Calculated properties

monoclinic HfO2, Ti–N complex (Ti_Hf–N_i), total magnetic moment 0 μB for q = +3 and 1 μB for q = +2, metastable configuration at q = +2 by HISS (remark: it has rearranged away from the named sites; this method missed its lab check) => (3+/2+) triple donor level above the valence band 3.38 eV, (3+/2+) triple donor level below the conduction band 3.19 eV
Al8SbAs7 in F-43m, O interstitial (O_i), atomically ordered alloy by DD-RSH-CAM (remark: a lower state may be missing; may be too deep; a less sure level; this method missed its lab check) => (1+/0) donor level above the valence band 0.18 eV, (1+/0) donor level below the conduction band 1.60 eV, (0/1-) acceptor level above the valence band 0.48 eV, (0/1-) acceptor level below the conduction band 1.30 eV
1T-HfS2, vanadium dopant on a Hf site by DD-RSH-CAM (remark: less sure for a partly filled d or f shell; a charge may not be stable; this method missed its lab check) => (1-/2-) double acceptor level above the valence band 1.89 eV, (1-/2-) double acceptor level below the conduction band 0.18 eV
interstitial Co atom in densified a-SiO2, averaged over the lowest-energy site in each cell by PBEsol on r2SCAN geometries (remark: not checked against measurements; the glass is a bond-switching model; charge or spin leaves the guest in some cells; inside a band) => (3+/2+) triple donor level above the valence band -0.94 eV
diamond (C), B–Be complex (BC–BeC), minimum-energy configuration at every charge state by HSE06 hybrid DFT (remark: the pair may not be bound) => (1-/2-) double acceptor level above the valence band 3.47 eV, pressure coefficient of the (-1/-2) transition level relative to the valence band maximum 0 meV/GPa, d[EC − ε(-1/-2)]/dP 5 meV/GPa
zinc-blende CdTe in F-43m, In on Cd's site by r2SCAN+rVV10 with HSE06 band edges + a hydrogenic model with r2SCAN's band mass (remark: spin-orbit coupling matters here, and is left out; this method missed its lab check) => (1+/0) donor level above the valence band 1.56 eV, (1+/0) donor level below the conduction band 0.01 eV; vs experimental value: CdTe (F-43m): defect level below the conduction band = 14.08 meV (for In, donor, Cd site, photoluminescence), defect level below the conduction band = 14 meV (for In, donor)
AlSb, Ir dopant on an Al site (IrAl) by G0W0 from r2SCAN + r2SCAN+rVV10 relaxation energies (remark: spin-orbit coupling matters here, and is left out; less sure for a partly filled d or f shell; not converged with the cell's size; not checked against measurements) => (1+/0) donor level above the valence band 0.70 eV, (0/1-) acceptor level above the valence band 1.08 eV
ZnGaInO4 in P2/m, Mg–vacancy complex (MgZn–VIn), cations ordered, In site, first shell of 6 O with mean distance 2.19 Å, m_tot = 1 μB at q = -2 and 0 μB at q = -3 by r2SCAN meta-GGA (remark: the same atoms are lower as another defect; the pair isn't bound at some charges; this method missed its lab check) => (2-/3-) triple acceptor level above the valence band 0.66 eV, (2-/3-) triple acceptor level below the conduction band 1.13 eV
wurtzite ZnO in P63mc, Au on Zn's site, net spin 1 μB at charge +2 and 0 μB at charge +1 by HISS (remark: this method missed its lab check) => (2+/1+) double donor level above the valence band 0.43 eV, (2+/1+) double donor level below the conduction band 3.03 eV
Al3InP4 in P-43m, Ir dopant on an Al site (IrAl), atomically ordered alloy by r2SCAN with HSE06 band edges (remark: spin-orbit coupling matters here, and is left out; less sure for a partly filled d or f shell; a charge may not be stable; the host's gap may be too narrow) => (1-/2-) double acceptor level above the valence band 2.22 eV, (1-/2-) double acceptor level below the conduction band 0.18 eV
4H-SiC in P63mc, Be–O complex (Be_Si–O_i), minimum-energy configuration at every charge state by r2SCAN meta-GGA (remark: its two charges lie on unlike sites or axes; not checked against measurements) => (1-/2-) double acceptor level above the valence band 1.49 eV, pressure coefficient of the (-1/-2) transition level relative to the valence band maximum -4 meV/GPa, d[EC − ε(-1/-2)]/dP 6 meV/GPa
rhombohedral perovskite AlLaO3, Au interstitial (Au_i) by G0W0 from r2SCAN + r2SCAN relaxation energies (remark: a lower state may be missing; spin-orbit coupling matters here, and is left out; less sure for a partly filled d or f shell; r2SCAN misplaces the host's 4f levels; an unsure finite-size correction; a charge may not be stable; the host's gap may be too narrow; not converged with the cell's size; not checked against measurements) => (3+/2+) triple donor level above the valence band 1.92 eV
alpha-Al2O3 in R-3c, Zn dopant on an Al site (ZnAl), total magnetic moment 1 μB for q = 0 and 0 μB for q = -1 by r2SCAN meta-GGA (remark: this method missed its lab check) => (0/1-) acceptor level above the valence band 0.76 eV, (0/1-) acceptor level below the conduction band 6.39 eV
3R-MoS2, Ag dopant on a Mo site (AgMo) by DD-RSH-CAM (remark: less sure for a partly filled d or f shell; a lower state may be missing) => (1-/2-) double acceptor level above the valence band 1.01 eV, (1-/2-) double acceptor level below the conduction band 0.31 eV
beta-Ga2O3, S–vacancy complex (SO–VGa), CN(Ga site) = 4 O at 1.84 Å on average, CN(O site) = 3 Ga at 1.87 Å on average, total moment 1 μ_B in the 0 charge state and 0 μ_B in the -1 charge state by HISS (remark: the same atoms are lower as another defect; this method missed its lab check) => (0/1-) acceptor level above the valence band 3.55 eV, (0/1-) acceptor level below the conduction band 1.84 eV
stibnite Sb2S3, Ag dopant on a Sb site (AgSb), 4c site, 6-fold coordinated by sulfur, average site–S distance 2.84 Å by DD-RSH-CAM (remark: a lower state may be missing; less sure for a partly filled d or f shell) => (0/2-) transition level above the valence band 0.55 eV, (0/2-) transition level below the conduction band 1.26 eV
cubic Y2O3 in Ia-3, Zn on Y's site, on the Y site with 6 O neighbours at a mean 2.28 Å, net spin 3 μB at charge +2 and 2 μB at charge +1, in a metastable form at charge +2 by DD-r2SCAN (remark: the same atoms are lower as another defect; the host itself traps this carrier about as well) => (2+/1+) double donor level above the valence band 0.72 eV, (2+/1+) double donor level below the conduction band 6.10 eV
alpha-SnO, Na interstitial (Na_i) by DD-RSH-CAM + a hydrogenic model with r2SCAN's band mass (remark: an unsure finite-size correction; a lower state may be missing; the host's gap may be too wide; this method missed its lab check) => (1+/0) donor level above the valence band 0.55 eV
tetragonal PbTiO3 in P4mm, interstitial Mn by r2SCAN with HSE06 band edges (remark: a lower state may be missing; less sure for a partly filled d or f shell; the host's gap is unsure) => (3+/2+) triple donor level above the valence band 1.71 eV, (3+/2+) triple donor level below the conduction band 1.35 eV, (2+/1+) double donor level above the valence band 2.95 eV, (2+/1+) double donor level below the conduction band 0.10 eV
cubic Sc2O3 in Ia-3, N–vacancy complex (NO–VO), minimum-energy configuration at every charge state by r2SCAN meta-GGA (remark: its two charges lie on unlike sites or axes; not checked against measurements) => (1+/0) donor level above the valence band 3.09 eV, pressure coefficient of the (+1/0) transition level relative to the valence band maximum -6 meV/GPa, d[EC − ε(+1/0)]/dP 15 meV/GPa
ferroelectric NbLiO3 in R3c, B dopant on a Nb site (BNb) by HSE06 hybrid DFT (remark: the host's gap is unsure) => (3+/2-) transition level above the valence band 2.00 eV, (3+/2-) transition level below the conduction band 3.13 eV
GaN, Sc–F complex (Sc_Ga–F_i), total magnetic moment 1 μB for q = 0 and 0 μB for q = -1 by HISS (remark: one charge is never the lowest (negative U); this method missed its lab check) => (0/1-) acceptor level above the valence band 0.92 eV, (0/1-) acceptor level below the conduction band 3.14 eV
InAlP2 in P-4m2, interstitial As by DD-RSH-CAM (remark: a lower state may be missing; a charge may not be stable; this method missed its lab check) => (3+/1+) transition level above the valence band 0.14 eV, (3+/1+) transition level below the conduction band 2.24 eV
Zn3MgSe4 in P-43m, B interstitial (B_i), atomically ordered alloy by HSE06 hybrid DFT (remark: a lower state may be missing; a charge may not be stable; the host's gap may be too narrow; this method missed its lab check) => (1+/0) donor level above the valence band 2.17 eV, (1+/0) donor level below the conduction band 0.47 eV, (0/1-) acceptor level above the valence band 2.33 eV, (0/1-) acceptor level below the conduction band 0.31 eV